Computed values

Task: estimate the rVV10 result for Si replacing S in 1T-titanium(IV) sulfide (1 in 18).
Answer: substitution energy E_sub 3.31 eV

Task: estimate the PBEsol result for Rh5Al in P4/mmm.
Answer: ΔHf -0.28 eV atom⁻¹

Task: estimate the r2SCAN result for B2 ruthenium monosilicide.
Answer: density of states within about 0.4 eV of the Fermi energy 0.136 states/eV per atom

Task: estimate the r2SCAN result for the NaRuBi2O6 (0 0 1) surface in P21/c (16.0 Å film) (remark: not the ground state).
Answer: computed energy band gap 0.44 eV

Q: What does LDA+U give for Bi replacing Pd (site 2 of 2) in Ba2CaPd3O6 in Fmmm (1 in 6) (remark: doubtful: the moment doesn't fit the electron count, so bands are partly filled on this k-mesh)?
A: The total magnetic moment per cell is 0.748 μB and the maximum site-projected spin moment is 0.254 μB.

Q: What does r2SCAN give for FeIr2Ga4 in C2/m?
A: The mean atomic volume is 14.9 Å³ per atom.

Q: What does PET-MAD-S 1.6 (machine-learned potential) give for Ta substituting for Zr in Zr2WTiTe8 in P-1 (1 in 6) (remark: doubtful: it includes the strain energy of another functional's geometry)?
A: The substitution energy E_sub is 1.62 eV.

Q: What does r2SCAN+rVV10 give for the ScIrCoSn (1 1 0) surface in F-43m (4.4 Å film) (remark: doubtful)?
A: The density of states within about 0.2 eV of the Fermi energy is 0.548 states/eV per atom.

Q: What does r2SCAN+rVV10 give for the ReGaSi (1 1 0) surface in P4/nmm (6.7 Å film) (remark: doubtful: it includes the strain energy of another functional's geometry)?
A: The surface energy is 2.40 J/m2.

Q: What does PBEsol+SOC give for Pt replacing W in tungstic oxide (WO3) in Pm-3m (25% Pt) (remark: doubtful: the moment doesn't fit the electron count, so bands are partly filled on this k-mesh)?
A: The total magnetic moment per cell is 0.966 μB, the maximum site-projected spin moment is 0.152 μB and the max. abs. orbital moment on a single atom is 0.022 μB.

Q: What does optPBE-vdW give for Ga substituting for Al in MnFe2Al in I4/mmm (1 in 8)?
A: The total magnetic moment per cell is 0.001 μB and the maximum site-projected spin moment is 2.138 μB.

Q: What does LDA give for the Hf2Ga5 (1 0 0) surface in P4/mbm (9.3 Å film)?
A: The WF is 4.21 eV.

Q: What does HSE06 give for P replacing C (next to 4 Si) in SnSi5C6 in C222 (1 in 12)?
A: The computed widest DOS gap near the Fermi level EF is 1.513 eV and the computed HOMO-LUMO energy gap ΔEHL is 0.000 eV.

Q: What does HSE06+D3 give for a sheet of CuTeSeCl in P21/c (3 layers)?
A: The computed energy band gap is 2.04 eV.

Q: What does HSEsol give for Cu substituting for Cd (site 4 of 5) in Cd5ZnSTe5 in P3m1 (1 in 15) (remark: doubtful)?
A: The total magnetic moment per cell is 0.000 μB and the maximum site-projected spin moment is 0.000 μB.

Task: estimate the SOGGA result for Ga substituting for Be in Be3ZnTe4 in P-43m (1 in 12) (remark: doubtful: it includes the strain energy of another functional's geometry).
Answer: substitution energy E_sub 1.24 eV

Task: estimate the r2SCAN+D3(BJ)-ATM result for the Y2InSn2 (1 0 0) surface in P4/mbm (3.9 Å film).
Answer: surface energy 1.05 J/m2

Task: estimate the r2SCAN result for Ga substituting for Si in SrPdAuSi2 in I-4m2 (1 in 10).
Answer: substitution energy E_sub -0.10 eV

Q: What does PBEsol give for the BiAlTe3 (0 1 0) surface in P21/m (4.1 Å film)?
A: The E_vac − E_CBM is 3.72 eV.

Q: What does vdW-DF3-opt1 give for iridium monoboride (IrB) in P63/mmc?
A: The density of states within about 0.4 eV of the Fermi energy is 0.149 states/eV per atom.

Q: What does SG4 give for the (10-10) face of ruthenium monoboride (RuB) in P63/mmc (12.3 Å film)?
A: The density of states within about 0.2 eV of the Fermi energy is 0.428 states/eV per atom.

Q: What does r2SCAN give for the Pb3Sn2Se4Te (11-20) surface in R3m (4.3 Å film)?
A: The E_vac − E_CBM is 3.33 eV.

Task: estimate the r2SCAN result for WCo2Pt in Cmcm.
Answer: density of states within about 0.4 eV of the Fermi energy 0.897 states/eV per atom

Task: estimate the HSE03 result for Zr4Ru in R-3m.
Answer: computed energy band gap 0.00 eV